According to DFT-PBEsol, the band of the symmetric Ge-H stretch of GeH3 bonded to Ge (one mode per cell) at the reacting site after the step GeH4(g) → GeH3* + H* (at the two atoms of one dimer (bare Si and bare Ge)) on otherwise hydrogen-saturated 2×1 silicon (001) surface (2.4 nm² cell) (remark: the product may have lower forms) has a harmonic frequency of 2062 cm⁻¹.